Computed values

Task: estimate the r2SCAN+rVV10 result for monoclinic Bi2CdSe4 (C2/m).
Answer: energy above the convex hull 5 meV per atom, cohesive energy E_c 2.98 eV/atom, density 7.31 g cm⁻³ and ΔH_f (incl. SOC) -0.440 eV/atom

Task: estimate the DFT (r2SCAN) result for cubic TiW2Mn (F-43m).
Answer: interband contribution to ε_2 at 0.5 eV 71, interband contribution to ε_2 at 0.75 eV 68, interband contribution to ε_2 at 1 eV 58, interband contribution to ε_2 at 1.25 eV 49, interband contribution to ε_2 at 1.5 eV 45 and interband contribution to ε_2 at 2 eV 30

Q: What does r2SCAN+U give for triclinic Ca2MnCrO6 (P-1)?
A: The manganese 3d occupation number per atom is 4.8, the occupied Mn 3d band centre relative to the VBM is -4.42 eV, the chromium 3d occupation number per atom is 4.0, the occupied Cr 3d band centre relative to the VBM is -3.40 eV, the oxygen 2p occupation number per atom is 5.1 and the occupied O 2p band centre relative to the VBM is -2.92 eV.

Task: estimate the DFT (r2SCAN) result for orthorhombic Sr3CrN3 (Cmcm).
Answer: electron effective mass along a 1.3 m₀, effective electron mass in the c direction 1.4 m₀ and effective electron mass in the b direction 1.4 m₀